We ran r2SCAN meta-GGA on LiMn6Ge4Bi2 (P6/mmm) and found that its volume is 18.4 Å³/atom.

We ran DFT (PBE) on trigonal TiSm2N3 (No. 164) and found that its density is 7.89 g/cm³, its energy above competing phases is 154 meV/atom and its states at Fermi level is 0.28 per eV per atom.

We ran r2SCAN+rVV10 on K2TlCl3 (Cmcm) and found that its energy of formation is -1.92 eV/atom.

When InGaTe2 (R3m) is calculated with r2SCAN meta-GGA, the density is 5.28 g/cm³, the energy above competing phases is 28 meV/atom and the cohesive energy is 2.88 eV/atom.